First-principles data

compound & space group & theory & bulk modulus K [GPa] \\
\hline
TiPSe & Immm & DFT-PBEsol & 125 \\
MnPt$_5$ & Cmmm & DFT-PBEsol & 257 \\
Na$_2$AgAuF$_8$ & Fmmm & DFT (LDA) & 57 \\
Si$_7$C$_5$ & P31m & PET-OMAD-S (machine-learned potential) & 180 \\
SrScPt$_2$Ga$_2$ & P$\bar{3}$m1 & DFT-PBEsol & 86 \\
Ba$_2$H$_2$O$_2$ClBr & P3m1 & SevenNet-0 (machine-learned potential) & 24 \\
In$_3$B$_4$P$_6$As & R3m & PET-OMat-S (machine-learned potential) & 86 \\
Ca$_3$InO & Pm$\bar{3}$m & SevenNet-0 (machine-learned potential) & 52 \\